Computed values

1. TiCoRhCu (F-43m, No. 216): MACE-MPA-0 (machine-learned potential) bulk modulus B$_{0}$ 188 GPa
2. Ti$_{2}$IrCu$_{5}$ (C222, No. 21): PET-OMat-S (machine-learned potential) bulk modulus B$_{0}$ 157 GPa
3. SrNiRuGe$_{2}$ (I-4m2, No. 119): hybrid DFT (HSE06) bulk modulus B$_{0}$ 84 GPa
4. Sn$_{2}$GePb$_{5}$ (Pm, No. 6): PET-MAD-S 1.6 (machine-learned potential) bulk modulus B$_{0}$ 38 GPa
5. MnFeAuAl$_{3}$ (I4/mmm, No. 139): DFT (PBEsol) bulk modulus B$_{0}$ 139 GPa
6. Nb$_{4}$Rh$_{4}$Ga$_{2}$BiSb (I-4, No. 82): HSEsol bulk modulus B$_{0}$ 188 GPa
7. MgSi$_{4}$ (I4/m, No. 87): MACE-MPA-0 (machine-learned potential) bulk modulus B$_{0}$ 71 GPa
8. HfNb$_{2}$N (P4/nmm, No. 129): hybrid DFT (HSE06) bulk modulus B$_{0}$ 212 GPa
9. ordered In$_{0.8}$Ga$_{0.2}$N (I-4, No. 82): DFT (PBEsol) bulk modulus B$_{0}$ 144 GPa
10. TiTaV$_{2}$Ge$_{2}$ (P4mm, No. 99): DFT (PBEsol) bulk modulus B$_{0}$ 187 GPa
11. Zr$_{4}$PtCu (I422, No. 97): MACE-MPA-0 (machine-learned potential) bulk modulus B$_{0}$ 120 GPa
12. MgMnPt2 (Pmmm): hybrid DFT (HSE06) bulk modulus B$_{0}$ 147 GPa
13. Lu$_{3}$ScSe$_{3}$O$_{4}$ (Amm2, No. 38): DFT (PBEsol) bulk modulus B$_{0}$ 100 GPa
14. ZrRhBi (F-43m, No. 216): optB88-vdW bulk modulus B$_{0}$ 125 GPa
15. Ti$_{3}$Zn$_{2}$Ga (Cmmm, No. 65): DFT (PBEsol) bulk modulus B$_{0}$ 126 GPa
16. In$_{2}$Al$_{2}$SbAs$_{3}$ (P-4m2, No. 115): PET-OMat-S (machine-learned potential) bulk modulus B$_{0}$ 53 GPa
17. La2MnSn (R3m): PET-OMat-S (machine-learned potential) (remark: not the ground state) bulk modulus B$_{0}$ 29 GPa
18. Sn$_{3}$Pb$_{5}$ (P-43m, No. 215): PET-MAD-S 1.6 (machine-learned potential) bulk modulus B$_{0}$ 36 GPa
19. CsNaLi2Te2 (P4mm): DFT (PBEsol) bulk modulus B$_{0}$ 16 GPa
20. CrFe$_{5}$Ir$_{2}$N$_{2}$ (I4/mmm, No. 139): PET-OMat-S (machine-learned potential) bulk modulus B$_{0}$ 100 GPa
21. CaSb$_{2}$S$_{4}$ (R-3m, No. 166): SevenNet-l3i5+D3(BJ) (machine-learned potential) bulk modulus B$_{0}$ 47 GPa
22. Ba$_{3}$Hf$_{2}$PbO$_{9}$ (P-3m1, No. 164): SevenNet-l3i5 (machine-learned potential) bulk modulus B$_{0}$ 141 GPa
23. pyrite-type magnesium dioxide: PET-OMAD-S (machine-learned potential) bulk modulus B$_{0}$ 131 GPa
24. MgSiPAs (Cc, No. 9): MACE-MPA-0+D3(BJ) (machine-learned potential) bulk modulus B$_{0}$ 79 GPa
25. InGa$_{3}$As$_{3}$Sb (Pm, No. 6): PET-OMat-S (machine-learned potential) bulk modulus B$_{0}$ 51 GPa
26. Zr$_{2}$ZnGa (P4/mmm, No. 123): MACE-MPA-0 (machine-learned potential) bulk modulus B$_{0}$ 103 GPa
27. ordered Mg$_{0.5}$Hg$_{0.5}$O (C2/c, No. 15): DFT (PBEsol) bulk modulus B$_{0}$ 101 GPa
28. YGe$_{2}$TaO$_{8}$ (I-4m2, No. 119): DFT (PBEsol) bulk modulus B$_{0}$ 199 GPa
29. RuPdAlGa (Pmmm): PET-OMAD-S (machine-learned potential) bulk modulus B$_{0}$ 184 GPa
30. NaLaSe$_{2}$ (P-3m1, No. 164): DFT (PBEsol) bulk modulus B$_{0}$ 33 GPa
31. TaNbW6 (Cmmm): PET-OMat-S (machine-learned potential) bulk modulus B$_{0}$ 265 GPa
32. ScHgZnAl (F-43m, No. 216): PET-OMAD-S (machine-learned potential) bulk modulus B$_{0}$ 82 GPa